Computed values

| crystal | system | functional | remark | ¹⁷O C_Q [MHz] |
|---|---|---|---|---|
| amorphous InGaZnO4 of low density (5.53 g/cm³) | O atom (bonded to 2 In and 2 Zn at 1.98 to 2.19 Å), defect-free, quenched sample 1 | LAK on r2SCAN geometries | such values missed their lab check; a learned potential made the glass | -3.72 |